Simulation summary

Q: What does rev-vdW-DF2 give for atomic Zr adsorbed on Al-terminated D023-ZrAl3(110)?
A: The shortest Zr–Al bond length between adsorbate and surface is 2.67 Å and the shortest adsorbate-surface Zr-Zr bond length is 3.84 Å.